Calculations on a-CoNbTaCr (atomic ratio Co:Nb:Ta:Cr = 71:14:9:6) with r2SCAN (remark: a learned potential made the glass) yield a mass density ρm of 9.852 g/cm³, a mean coordination number of 12.5, an average bond length of 2.616 angstrom and a ΔEf of 0.0952 eV per atom.

Calculations on amorphous Hf50Ti39Mg11 oxide with r2SCAN (remark: a learned potential made the glass) yield an εs of 20.7.